SCAN+rVV10 predicts that a Cl atom occupying a S lattice site in tetragonal PdS (on 1 of 16 sublattice sites) (remark: doubtful: it includes the strain energy of another functional's geometry) has a ΔE_sub of 0.50 eV.
PBEsol gives TiW₂Mn (F4̄3m, cubic) (remark: without LO-TO splitting) a highest Γ-point phonon frequency of 296 cm-1.
r2SCAN+rVV10 gives La2CrAl3 (P63/mmc) a net magnetic moment μ of 0.55 μ_B/atom.
WC predicts that the (100) surface plane of Ta₃Al₂ (P4/mbm, tetragonal) (6.9 Å thin film) (remark: doubtful: it includes the strain energy of another functional's geometry) has a surface formation energy of 2.83 J m-2.
PBEsol gives a neutral Ge monovacancy in Y₂Ge₂Bi (P4/mbm, tetragonal) (30-site supercell) a D(E) averaged from about 0.4 eV below to about 0.4 eV above E_F of 0.526 states/eV per atom.
r²SCAN predicts that P substituting for As in Ca2Rh2As (P-1) (1 in 6) has a D(E) averaged from about 0.4 eV below to about 0.4 eV above E_F of 0.315 states/eV per atom.
GW (G0W0 from HSE06) predicts that a P atom occupying an O lattice site (site 1 of 3) in Al₂O₃ (P2₁/c, monoclinic) (doped with 4.17% phosphorus) (remark: doubtful) has a theoretical maximum gap around the Fermi energy of 2.286 eV. In the lab, undoped Al2O3 (sapphire, R-3c) shows a band gap of 9.0 eV.
rVV10 gives an I atom occupying a Te lattice site (site 1 of 3) in Mo₂V₂S₅Te₃ (P3m1, trigonal) (on 1 of 9 sublattice sites) a ΔE_sub of 0.12 eV.
PBEsol predicts that the (112̄0) surface plane of MgLaPt₄Al₂ (R3̄m, rhombohedral) (10.7 Å thin film) has a surface formation energy of 1.44 J m-2.
HSE06 gives Ti₈Fe₃CoIn₄ (P1, triclinic) a D(E) averaged from about 0.4 eV below to about 0.4 eV above E_F of 0.530 states/eV per atom.
r²SCAN gives the (100) surface of Rb2NaMnF6 (I4/mmm) (5.9 Å film) an electron affinity (EA) of 3.54 eV.
HSE06 predicts that the (101̄0) surface plane of CaCu₂Al (P6₃/mmc, hexagonal) (10.9 Å thin film) (remark: doubtful) has a D(E) averaged from about 0.2 eV below to about 0.2 eV above E_F of 0.321 states/eV per atom.
optB88-vdW predicts that a (010) thin film of LaPTe (thickness t ≈ 8 Å (ordered-cell indices), Se substitution at the outermost Te sites) has an electron affinity (EA) of 4.09 eV.
SG4 gives the (101̄0) surface plane of Y₃PtGa₃Sn₂ (P6̄2m, hexagonal) (12.5 Å thin film) a workfunction of 3.32 eV.
PBEsol+DMFT predicts that ScRhPtZn (F4̄3m, cubic) has a largest long-lived d-shell local moment in the paramagnetic state of 0.057 μ_B and a largest instantaneous d-electron local moment of 1.122 μ_B.
PET-OMat-S+D3(BJ) (machine-learned potential) gives a neutral Y monovacancy (site 1 of 3) in Y₂Se₃ (C2/m, monoclinic) (selenium-rich, 30 atoms/cell) a formation energy of 3.33 eV.
r²SCAN predicts that a Fe atom occupying a Pd lattice site (next to 8 Mg, 1 Ni and 5 Pd) in Mg₅Pd₄Ni (P4/mmm, tetragonal) (on 1 of 16 sublattice sites) has a unit-cell parameter a of 3.040 Å, a unit-cell edge length c of 16.55 Å, a mean distance between the dopant and its 14 nearest neighbours of 2.906 Å and a per-atom volume change ΔV/V_0 of 0.094 %.
r2SCAN-L predicts that a neutral Ir-on-Ga antisite in TiIr2Ga (I4/mmm) (32-atom cell, from the pure elements) (remark: doubtful: it includes the strain energy of another functional's geometry) has a formation energy of 1.31 eV.
HSE06+D3(BJ) predicts that an isolated sheet of Hf₂TaSSe₅ (Cm, monoclinic) (thickness 1 layer) (remark: doubtful) has a workfunction of 4.96 eV.
r2SCAN+D3(BJ) predicts that an isolated sheet of CuC₂NH₂Br (P1̄, triclinic) (thickness 1 layer) has a cleavage energy of 0.29 J m-2.
HISS gives the (112̄0) surface plane of ZrAuCu (P6̄m2, hexagonal) (6.7 Å thin film) (remark: doubtful: it includes the strain energy of another functional's geometry) a surface formation energy of 1.96 J m-2.
r²SCAN predicts that the (100) surface plane of Sr₂TaO₄ (I4/mmm, tetragonal) (10.0 Å thin film) has a D(E) averaged from about 0.2 eV below to about 0.2 eV above E_F of 0.342 states/eV per atom.
HSE06 gives a Mo atom occupying a Zr lattice site in Zr₄FeCo (I422, tetragonal) (on 1 of 16 sublattice sites) a D(E) averaged from about 0.4 eV below to about 0.4 eV above E_F of 0.652 states/eV per atom.
rSCAN predicts that Ga5Al3As2Sb6 (Pm) has a theoretical energy of the lowest unoccupied state relative to the highest occupied state of 0.198 eV.
AM05 predicts that a neutral Se-on-Pt antisite (6-fold site) in Pt2AgSe3 (P-3m1) (36-atom cell, from the pure elements) (remark: doubtful: it includes the strain energy of another functional's geometry) has a formation energy of 0.56 eV.
HSE06 predicts that the (001) surface plane of Y₃AlSe₂ (Immm, orthorhombic) (19.0 Å thin film) (remark: doubtful) has a workfunction of 2.68 eV.
HSE06 gives a Mn atom occupying a Cu lattice site in AuCu₃ (P6₃/mmc, hexagonal) (on 1 of 18 sublattice sites) (remark: doubtful) a D(E) averaged from about 0.4 eV below to about 0.4 eV above E_F of 0.267 states/eV per atom.
r2SCAN+SOC gives L12 Ni₃Sn a D(E) averaged from about 0.4 eV below to about 0.4 eV above E_F of 0.774 states/eV per atom.
r²SCAN predicts that an In atom occupying a Zn lattice site in Ta₂MoZn (P4/mmm, tetragonal) (on 1 of 8 sublattice sites) has a ΔE_sub of 0.55 eV.
HSE06 gives Cd₂Zn₂S₃Se (Cm, monoclinic) a Voigt–Reuss–Hill shear modulus of 23.71 GPa, a Young's modulus (Voigt–Reuss–Hill average) of 63.21 GPa, a polycrystalline Poisson's ratio ν (Hill average) of 0.333, an isotropic aggregate V_P of 4.489 km s⁻¹, a transverse elastic wave velocity in the polycrystal of 2.246 km s⁻¹ and an elastic Debye temperature θ_D of 262.1 K.
MS1 predicts that a Sc atom occupying an Y lattice site in Y₂NiAs₂ (P6₃/mmc, hexagonal) (on 1 of 12 sublattice sites) has a D(E) averaged from about 0.4 eV below to about 0.4 eV above E_F of 0.276 states/eV per atom.
r²SCAN predicts that a neutral Ge monovacancy (4-fold site) in Sr₂Cu₄InGe₃ (P4̄m2, tetragonal) (supercell size: 30 atoms, reference: pure elements) (remark: doubtful) has a formation energy of 1.32 eV.